[PBE] FePtNi2 (space group Pmm2, #25): unit-cell parameter a = 3.658 Å, cell length b = 3.713 Å, unit cell dimension c = 7.353 Å, D_calc = 12.25 g/cm³, average nearest-neighbor distance = 2.541 Å, shortest bond length from Fe to its first coordination sphere = 2.489 Å